Computed values

r²SCAN on rescaled PBEsol geometries run on Co (P63/mmc), free-standing 2.98 nm thick (10-10) film, 28 atomic layers, both faces Co-terminated and cut 0.71 Å above the next layer (remark: a lower magnetic state may have been missed) finished: max. site magnetic moment = 1.96 Bohr magnetons, algebraically smallest magnetic moment on any atom (largest moment defined as positive) = 1.80 Bohr magnetons, Σμ_i over all atoms in the 28-atom cell = 50.88 Bohr magnetons
RPBE on rescaled r²SCAN geometries run on Ti (P6₃/mmc, hexagonal), free-standing (0001) slab, 0.23 nm thick,, 1 monolayer finished: max. site magnetic moment = 1.45 Bohr magnetons, Σμ_i over all atoms in the 1-atom cell = 1.45 Bohr magnetons